DFT results

Crystal; Symmetry; Method; Result
BaSiN2; Cmce; r2SCAN shifted to the HSE06 gap; "refractive index n along [100] at λ = 589 nm 2.23; refractive index n along [010] at λ = 589 nm 2.21; c-axis refractive index at 589 nm 2.23"
ScAgSeS; Cm; r2SCAN; "avg. Bader charge (Ag) 0.45 e; avg. Bader charge (Sc) 1.82 e; avg. Bader charge (Se) -1.08 e; avg. Bader charge (S) -1.19 e"
Pd2MgCa2; Immm; r2SCAN; "interband part of Im ε(ω) at a photon energy of 3 eV 5.3; interband part of Im ε(ω) at a photon energy of 5 eV 3.7"
RbCdInF6; Imma; r2SCAN; ΔEf -2.73 eV per atom
Al2CuMn; P4/mmm; r2SCAN; "absolute value of eQV_zz/h at the copper nucleus 5.24 MHz; Cu NQR frequency ν_NQR (highest line) 2.62 MHz; Al-site Vzz -0.02 ×10²¹ V/m²"
IrDyF7; P21; r2SCAN; volume per atom 14.3 Å^3/atom
AgPtBa; P-6m2; r2SCAN; "real part of the dielectric constant at a wavelength of 633 nm 3.9; imaginary part of the relative permittivity at 633 nm 10"
ReNaCsS4; P21/m; r2SCAN+rVV10; local magnetic moment on Re 0.45 μB
Cs2Rb2CdP2; R-3m; r2SCAN+rVV10; "elastic stiffness constant C11 25.6 GPa; elastic stiffness constant C12 10.7 GPa; elastic stiffness constant C13 9.1 GPa; elastic stiffness constant C33 35.8 GPa; elastic stiffness constant C44 4.0 GPa; elastic stiffness constant C14 -1.3 GPa"
Ir2SrSiAs; I4mm; r2SCAN; Fermi-level density of states g(EF) in the presence of SOC 0.28 per eV per atom
Pm4N2S3; C2/m; r2SCAN; "hole mass 10° off the ab-plane normal 0.40 m_e; hole effective mass along [010] 1.3 m_e; m* of holes at 10° from the a-axis 4.5 m_e"
BaSbS2F; P4/nmm; r2SCAN; calculated Eg^dir (with SOC) 0.39 eV
PuPbKCl6; P42nm; r2SCAN+rVV10; ΔEf -2.06 eV per atom
ThLaBa2O6; P21/c; r2SCAN; "Th–O nearest-neighbor distance 2.28 Å; La–O nearest-neighbor distance 2.39 Å; Ba–O nearest-neighbor distance 2.68 Å"
Sn2CaO4; Imma; r2SCAN + SOC; "energy separation of the spin-split valence bands 0.00 meV; valence-band linear Rashba/Dresselhaus spin-splitting coefficient 0.00 eV Å; spin splitting of the conduction band 0.00 meV; conduction-band spin-splitting constant α 0.00 eV Å"
ZnMgLa2Se5; Cmc21; r2SCAN shifted to the HSE06 gap; "refractive index n (λ → ∞) 2.72; electronic dielectric constant 7.42; index of refraction n for 589 nm light 3.02; long-wavelength Δn 0.014; optical anisotropy Δn (589 nm) 0.043; direct optical absorption onset E_onset at 1 μm⁻¹ 2.13 eV"
MnAs2O7; P21; r2SCAN+U; "elastic stiffness constant C44 60.0 GPa; elastic stiffness constant C55 27.7 GPa; elastic stiffness constant C66 48.7 GPa; elastic stiffness constant C15 -13.1 GPa; elastic stiffness constant C25 -25.2 GPa; elastic stiffness constant C35 -14.6 GPa"
TiNiSi-type AlPdTb; -; r2SCAN; "Tb-5d N(EF) per eV per Tb atom 0.56; Pd-4d N(EF) per eV per Pd atom 0.12; Al-3p N(EF) per eV per Al atom 0.42"
Cs2Mg3H8; C2/m; r2SCAN shifted to the HSE06 gap; "refractive index at 9° from [001] at a wavelength of 589 nm 1.78; refractive index (589 nm, nearly ⊥ bc plane) 1.80; refractive index n along [010] at λ = 589 nm 1.81"
Sr6Pd2In; Immm; r2SCAN; number of electrons per f.u. not assigned to any atom 0.48
FeMnCaP2; I-4m2; r2SCAN; "elastic stiffness constant C11 146 GPa; elastic stiffness constant C12 46.0 GPa; elastic stiffness constant C13 29.8 GPa; elastic stiffness constant C33 45.0 GPa; elastic stiffness constant C44 23.1 GPa; elastic stiffness constant C66 56.4 GPa"
ZnAg2Li2F6; C2/m; r2SCAN; "conduction-band effective mass at 5° from the normal to the (001) plane 0.54 m_e; effective mass of electrons along the crystallographic b axis 0.66 m_e; electron m* at 5° relative to the a axis 0.71 m_e"
BaPd2In2Ga; P4/mmm; r2SCAN; "G 26.5 GPa; Young's modulus of elasticity 69.5 GPa; Poisson's ratio (μ) 0.31; calculated density 7.38 g cm⁻³; bulk modulus 58.1 GPa; AU 4.4"
silver hexafluoroarsenate(V) (AgAsF6); R-3; r2SCAN + SOC; "energy separation of the spin-split valence bands 0.00 meV; valence-band linear Rashba/Dresselhaus spin-splitting coefficient 0.00 eV Å; spin splitting of the conduction band 0.00 meV; conduction-band spin-splitting constant α 0.00 eV Å"